formula, space group, system, functional, remark, result
Sn2ZnO3, C2/m, -, r2SCAN meta-GGA, -, "near-Fermi-level density of states (DOS, window half-width ≈ 0.4 eV) 0.152 states/eV per atom"
Cu2MnSnTeSe3, Cm, -, DFT (PBEsol), -, "near-Fermi-level density of states (DOS, window half-width ≈ 0.2 eV) 0.245 states/eV per atom; spin polarisation of the electronic states near the Fermi level 7.43 %; polycrystalline shear modulus in the Voigt-Reuss-Hill approximation 18.70 GPa; VRH Young's modulus 50.79 GPa; highest spin magnetic moment among all atomic sites 3.978 μ_B; Poisson's ratio (Voigt–Reuss–Hill average) 0.358"
RhAg4, I4/m, -, HSE06 hybrid DFT, -, atomic volume 16.7 Å³/atom
RbNaCa2P2, P4mm, -, r2SCAN meta-GGA, doubtful, electron effective mass m* 0.64 m₀
Ir2Au, Fd-3m, -, r2SCAN meta-GGA, -, atomic volume 16.5 Å³/atom
SrYZn2Si2, P-3m1, -, DFT (PBEsol), -, atomic volume 21.0 Å³/atom
Au2In2Sb, P-3m1, -, PET-OMAD-S (machine-learned potential), -, lowest optical phonon frequency at Γ (imaginary shown as negative) 54.41 1/cm
Cu2ScAlS3Se, P1, -, PET-MAD-S 1.6 (machine-learned potential), without LO-TO splitting, ω_max(Γ) 427 1/cm
TaRhCoCu, F-43m, -, r2SCAN+rVV10, -, formation enthalpy -0.21 eV per atom
TlHCl, I4/mmm, -, DFT-LDA, -, atomic volume 22.7 Å³/atom
W2SO5, P4mm, "+1.5% biaxial strain in the (110) plane, other dimensions held", PBE0, -, calculated band gap Eg 2.36 eV
L12 MnNi3, -, +2% uniaxial strain along [110], HSE06 hybrid DFT, -, lowest optical phonon frequency at Γ (imaginary shown as negative) 194.1 1/cm